DFT results

compound; symmetry; theory; remark; Pockels coefficient (r43) [pm/V]; Pockels coefficient (r32) [pm/V]; Pockels coefficient (r22) [pm/V]; Pockels coefficient (r61) [pm/V]; Pockels coefficient (r41) [pm/V]; Pockels coefficient (r12) [pm/V]
monoclinic GeO2 (germanium dioxide); C2; DFT-r2SCAN; signs depend on the cell's orientation; -1.43; -1.32; 1.01; 0.72; 0.43; 0.41